We ran WC on MoVN2 (P4/mmm) and found that its mean Fermi velocity ⟨vF⟩ is 4.390 10⁵ m/s.
When WMoN2 (tungsten molybdenum nitride) (P-3m1) (under biaxial strain of -2% in the (0001) plane) is calculated with GGA-PBEsol, the mean Fermi velocity ⟨vF⟩ is 7.187 10⁵ m/s.
When MoSiC2 (P3m1) is calculated with GGA-PBEsol, the mean Fermi velocity ⟨vF⟩ is 3.589 10⁵ m/s, the GH is 101.3 GPa, the E_VRH is 264.2 GPa, the elastic stiffness c11 is 373.4 GPa, the elastic stiffness c12 is 149.1 GPa and the elastic stiffness c13 is 129.8 GPa.
When intermetallic IrAl3 (R-3m) ([1-100] axis strained by -2.4%, remaining dimensions unchanged) is calculated with LAK (remark: doubtful), the mean Fermi velocity ⟨vF⟩ is 7.018 10⁵ m/s.
When Pt2SbAs (P-6m2) is calculated with GGA-PBE, the mean Fermi velocity ⟨vF⟩ is 6.861 10⁵ m/s.
When Fe0.5Ni0.5 (alloy, Fm-3m) is measured, the ordered moment is 2.6 μB (for Fe, neutron diffraction and magnetometry). We ran GGA-PBEsol on intermetallic FeNi (R-3m) and found that its mean Fermi velocity ⟨vF⟩ is 3.675 10⁵ m/s, its near-EF spin polarization is -51.87 % and its maximum local spin moment is 2.483 μ_B.
When GeAl2 (P-3m1) is calculated with GGA-PBE (remark: doubtful), the mean Fermi velocity ⟨vF⟩ is 13.46 10⁵ m/s.
When TaNbAsP (Imm2) (+2.4% biaxial strain in the (001) plane) is calculated with GGA-PBE (remark: doubtful), the mean Fermi velocity ⟨vF⟩ is 3.169 10⁵ m/s.
We ran GGA-PBE on Zr2SiGe (Pmmm) (remark: doubtful) and found that its mean Fermi velocity ⟨vF⟩ is 3.826 10⁵ m/s.
When RuCoMnNi (Pmmm) (on the lattice of RuCoPdNi) is calculated with GGA-PBE, the mean Fermi velocity ⟨vF⟩ is 2.394 10⁵ m/s, the near-EF spin polarization is 19.26 % and the maximum local spin moment is 2.926 μ_B.
We ran rSCAN on AuAg3 (Cmmm) (-1.5% uniaxial strain along [001]) (remark: doubtful) and found that its mean Fermi velocity ⟨vF⟩ is 12.39 10⁵ m/s.
We ran GGA-PBEsol on L10 NiCu and found that its mean Fermi velocity ⟨vF⟩ is 2.520 10⁵ m/s.
When InGaTe2 (indium gallium telluride) (P4/mmm) is calculated with PBEsol+D3(BJ) (remark: doubtful), the mean Fermi velocity ⟨vF⟩ is 8.362 10⁵ m/s.
When hcp Hf (P63/mmc) is calculated with GGA-PBE (remark: doubtful), the mean Fermi velocity ⟨vF⟩ is 3.648 10⁵ m/s.
We ran LDA on VN (vanadium nitride) (P6_3/mmc) (at p = 9 GPa) (remark: doubtful) and found that its mean Fermi velocity ⟨vF⟩ is 2.458 10⁵ m/s.
We ran GGA-PBEsol on InBSb2 (R3m) (at p = 1.5 GPa) (remark: doubtful) and found that its mean Fermi velocity ⟨vF⟩ is 4.988 10⁵ m/s.
When intermetallic SnAg2Cd (Fm-3m) (at p = 12 GPa) is calculated with r²SCAN (remark: doubtful), the mean Fermi velocity ⟨vF⟩ is 10.45 10⁵ m/s.
When ZrMoN2 (zirconium molybdenum nitride) (P-6m2) (under biaxial strain of -1% in the (10-10) plane) is calculated with GGA-PBE (remark: doubtful), the mean Fermi velocity ⟨vF⟩ is 2.500 10⁵ m/s.
When Li3Ge (lithium germanide) (Fm-3m) is calculated with PW91, the mean Fermi velocity ⟨vF⟩ is 7.565 10⁵ m/s.
When intermetallic CoRh (P2_1/m) (fixed CoFe cell) is calculated with GGA-PBE (remark: doubtful), the mean Fermi velocity ⟨vF⟩ is 2.055 10⁵ m/s.
We ran GGA-PBEsol on InGaNSb (P3m1) (remark: doubtful) and found that its mean Fermi velocity ⟨vF⟩ is 4.414 10⁵ m/s.
When TaNbC2 (tantalum niobium carbide) (P4/mmm) is calculated with GGA-PBE (remark: doubtful), the mean Fermi velocity ⟨vF⟩ is 8.499 10⁵ m/s.
We ran GGA-PBE on CuRhO2 (R-3m) (at 6 GPa) (remark: doubtful) and found that its mean Fermi velocity ⟨vF⟩ is 3.387 10⁵ m/s.
We ran GGA-PBEsol on CdTe (I-4m2) (on the lattice of HgTe) and found that its mean Fermi velocity ⟨vF⟩ is 11.72 10⁵ m/s.
We ran r²SCAN on Sn (Fm-3m) (remark: doubtful) and found that its mean Fermi velocity ⟨vF⟩ is 15.64 10⁵ m/s.
When HfTe2 (hafnium telluride) (P-3m1) is calculated with PBE+D3(BJ) (remark: doubtful), the mean Fermi velocity ⟨vF⟩ is 5.126 10⁵ m/s.
When Bi (Fm-3m) is calculated with LDA, the mean Fermi velocity ⟨vF⟩ is 13.07 10⁵ m/s.
We ran LDA on CdMnTe2 (P-3m1) (-2% uniaxial strain along [0001]) and found that its mean Fermi velocity ⟨vF⟩ is 3.581 10⁵ m/s, its near-EF spin polarization is -9.49 %, its maximum local spin moment is 3.780 μ_B, its strain energy per atom is 1.039 meV/atom and its stress along the uniaxial loading direction (positive for tension) is -0.546 GPa.
When CuCl2 (copper chloride) (P4/mmm) is calculated with PBEsol+D3(BJ), the mean Fermi velocity ⟨vF⟩ is 4.196 10⁵ m/s.
We ran GGA-PBEsol on intermetallic CuAl3 (P4/mmm) (remark: doubtful) and found that its mean Fermi velocity ⟨vF⟩ is 11.06 10⁵ m/s.
We ran optB86b-vdW on TaGe (tantalum germanide) (Fm-3m) (remark: doubtful) and found that its mean Fermi velocity ⟨vF⟩ is 5.927 10⁵ m/s.
We ran GGA-PBE on Te (Pmma) (remark: doubtful) and found that its mean Fermi velocity ⟨vF⟩ is 11.44 10⁵ m/s.